When the etch step (*O)2SiF2 + Cl2(g) → (*O)SiClF2 + *OCl (Cl2 breaking the Si-O back bond; once the site has reacted with 1 HF) on a-SiO2 with a free-OH surface coverage of 1.4 groups/nm² (at the Si that starts bonded to F at 1.58, F at 1.58, O at 1.59 and O at 1.61 Å, whose 1.61 Å bond breaks, 1.45 nm² cell) is calculated with r²SCAN+rVV10 (remark: one patch of a glass that a learned potential made; one site of one small amorphous model; other bonds change too; the surface is metastable, as it has a lower form), the Si-Cl distance at the transition state (a bond that the reaction forms) is 3.31 Å, the O-Cl distance at the transition state (a bond that the reaction forms) is 2.08 Å, the Cl-Cl distance at the transition state (a bond that the reaction breaks) is 2.16 Å and the Si-O distance at the transition state (a bond that the reaction breaks) is 2.50 Å.
We ran PBEsol on r²SCAN geometries on Ca on Ti's site in TiC in Fm-3m (remark: not checked against measurements) and found that its solution energy (against bulk Ca and bulk Ti) is 5.63 eV.
When a Sb-on-Al substitution in OsAl in Pm-3m is calculated with optB86b-vdW on r²SCAN geometries (remark: not checked against measurements), the solution energy (against bulk Sb and bulk Al) is 1.90 eV.
We ran r²SCAN+rVV10 on a 5-atom Bi cluster on bare ZrN(100) (lowest form found, unreacted with the surface) (remark: this method missed its lab check; the flat form isn't level) and found that its binding energy per atom against isolated adatoms (positive if bound) is -0.04 eV, its binding energy per atom against free atoms (positive if bound) is 2.95 eV and its energy to split into adsorbed clusters of 3 and 2 atoms is 0.33 eV.
We ran DD-PBE0 on HSE06 geometries on a pair made of a Ca-on-Hf substitution and a Li interstitial defect in baddeleyite-type HfO2 (charge 0, spin 1/2, about C1 symmetry, nucleus: Li with 4 O at 1.88 to 1.99 Å, 1 Ca at 2.34 Å and 1 Hf at 2.61 Å, part of the defect, 3.93 Å from the atom with the most spin) (remark: this charge is never the stable one) and found that its isotropic ⁷Li hyperfine coupling a is -0.12 MHz, its axial ⁷Li hyperfine coupling b (A∥ = a + 2b) is 0.36 MHz, its quadrupole coupling eQVzz/h of ⁷Li is -0.45 MHz and its net spin on the atom (in its Voronoi cell) is 0.000 electrons.
We ran r²SCAN+rVV10 on SiHMe3 adsorbed on fluorinated rutile SnO2(110), with 4.7 terminal F and 4.7 bridging F per nm² (coverage 0.78 per nm², intact) (remark: at best metastable, as a reacted form is lower in r2SCAN+rVV10) and found that its deformation energy of the surface is 0.59 eV, its deformation energy of the adsorbate is 0.16 eV, its interaction energy of the deformed adsorbate and surface is -1.28 eV and its nonlocal dispersion term of the adsorption energy is -0.35 eV.
When interstitial hydrogen near the interface of hexagonal BN on single-layer WSe2 (3.3 Å into the h-BN from interface 2, bonded to 1 N at charge +1, bonded to 2 B at charge -1) is calculated with HSE06+D3(BJ) (remark: one site in one model; shallow levels aren't counted; includes a wider rearrangement of the stack), the stable charge with the Fermi level at the VBM of monolayer WSe2 is 1 e and the stable charge with the Fermi level at the CBM of monolayer WSe2 is -1 e.
We ran LAK on r²SCAN geometries on an H atom (of a hydroxyl; nearest O at 0.973 and 2.47 Å; its O has Ga at 1.93 Å (which has 4 O), Ga at 1.95 Å (4 O)) at an O vacancy with two H 3.4 and 5.8 Å away (charge +2; as one H on metal and a hydroxyl; the missing O was bonded to 2 Ga and 1 Zn; the metals nearest to the vacant site are Ga at 1.7 Å, Ga at 2.0 Å, Zn at 2.2 Å, Ga at 3.3 Å and Zn at 3.4 Å) in amorphous gallium-zinc oxide (2:1 Ga:Zn) (remark: such values missed their lab check, which had only other elements; a learned potential made the glass; includes a lasting rearrangement of the glass) and found that its quadrupole coupling C_Q of ²H is 0.281 MHz and its field-gradient asymmetry η is 0.09.
We ran transition-state theory on HSE06-D3(BJ)//r²SCAN+rVV10 on the reaction H* + H* → H2(g) (recombinative desorption) at two bonded surface atoms (In-H and Sb-H) on otherwise unpassivated InSb(110) surface (1.80 nm² cell) (remark: r2SCAN+rVV10 missed its lab check on barriers) and found that its log10 of the rate constant of crossing the barrier in s⁻¹ (300 °C) is 2.8, its log10 of the rate constant of crossing the barrier in s⁻¹ (400 °C) is 4.3 and its log10 of the rate constant of crossing the barrier in s⁻¹ (500 °C) is 5.5.
When an O atom (neighbours Zn at 1.90 Å (which has 3 O), Zn at 2.01 Å (4 O), Zn at 2.02 Å (4 O), Zn at 2.04 Å (4 O); 2.41 Å from the defect) at an O vacancy (charge +2; the missing O was bonded to 4 Zn; nearest metals Zn at 1.9 Å, Zn at 2.1 Å, Zn at 2.4 Å, Zn at 2.9 Å and Zn at 2.9 Å) in amorphous In-Zn oxide (In:Zn = 1:3) is calculated with LAK with a full core hole on r²SCAN geometries (remark: such values missed their lab check; a learned potential made the glass), the shift of the onset of the O K-edge absorption (relative to the same atom without the defect) is 0.00 eV and the shift of the centroid of the O K-edge absorption (relative to the same atom without the defect) is -0.09 eV.
When the reaction Si-O + H2 → Si-H + H-O of one molecule with one Si-O bond in a-La2Si2O7 (at one 1.61 Å bond picked as typical, with the attacked Si bonded to 4 O, and the leaving O to 1 Si and 2 La at angles of 100° and 143° to the bond, with the molecule beside it, before it reacts) is calculated with r²SCAN+rVV10 (remark: a learned potential made the glass), the distance from the attacked Si to the leaving O is 1.61 Å, the distance from the attacked Si to the molecule's attacking H is 2.62 Å, the distance from the molecule's attacking H to the transferred H is 0.75 Å and the distance from the leaving O to the transferred H is 2.23 Å.
We ran PBEsol on in-plane diffusion of the Cu interstitial within the (10-12) twin boundary in WC-type TaN (remark: not checked against measurements; a path might leave an antisite behind) and found that its migration barrier in the easiest direction minus the bulk's is -3.70 eV and its migration barrier in the easiest direction minus the bulk's, plus the segregation energy is -8.76 eV.
We ran r2SCAN on a Pt-on-Li substitution in ferroelectric LiTaO3 (remark: the spin is unsure) and found that its local moment on the Pt atom (charge +6, in its PAW sphere) is 0.65 μB, its local moment on the Pt atom (charge +5, in its PAW sphere) is 0.54 μB and its local moment on the Pt atom (charge +4, in its PAW sphere) is 0.34 μB.
When the reaction Ru(acac)2(CO)2* → Ru(acac)2(CO)* + CO* on Ru(10-15) precovered with 5.9 O per nm² (1.69 nm² cell, acac: acetylacetonate) is calculated with harmonic transition-state theory on RPBE//rev-vdW-DF2 (remark: the layer rearranges into a higher form than its reference, and a lower one may exist; the search may have missed a lower arrangement of the layer; any barrier to entering the layer is left out; may be too fast, as any rise to the separated fragments isn't counted), the log10 of the reaction probability per collision from the gas (300 °C, if the layer doesn't block it) is -23.6.
When an isolated pair of neutral Re and Os atoms (lowest electronic state found, head-on collision, by centre-of-mass energy) is calculated with scalar-relativistic ωB97M-V (remark: not checked against measurements), the distance of closest approach (at 300 eV) is 0.990 Å, the distance of closest approach (at 1000 eV) is 0.765 Å and the distance of closest approach (at 3000 eV) is 0.582 Å.
We ran rev-vdW-DF2 on Rh(C2H4)2Cp adsorbed on Rh(211) precovered with 7.9 NH per nm² (1.78 nm² cell) (remark: this method missed its lab check on clean surfaces) and found that its formation energy (against Rh(C2H4)2Cp(g)) is -0.86 eV.